{"compound": "Pt(111)-electrode/monoclinic HfO2(010)/Pt(111)-electrode structure", "system": "C on O's site (1.3 Å outside the electrode's outer plane; nearest its centre are C at 0.0 Å, Pt at 2.0 Å and Pt at 2.0 Å) in a stack", "method": "PBEsol on r2SCAN geometries", "remark": "atoms' shifts narrowly missed their lab check; one small model of the interface; atoms move off their sites", "initial-state Pt 4f BE shift due to the defect for the atom with the lower of 2 distinct values 2.0 Å from its center [eV]": 0.01, "defect-induced Pt 4f core-level binding energy shift (initial-state approximation, single atom at 2.0 Å from the defect centre, higher-valued of 2 groups there) [eV]": 0.67, "initial-state contribution to the defect-induced Pt 4f binding-energy shift of an atom 2.1 Å from the defect's center [eV]": 0.56, "initial-state contribution to the defect-induced Hf 4f binding-energy shift of an atom 2.4 Å from the defect's center [eV]": -0.14, "initial-state contribution to the defect-induced Hf 4f binding-energy shift of an atom 2.7 Å from the defect's center [eV]": 0.08, "initial-state contribution to the defect-induced O 1s binding-energy shift of an atom 2.8 Å from the defect's center [eV]": -0.06}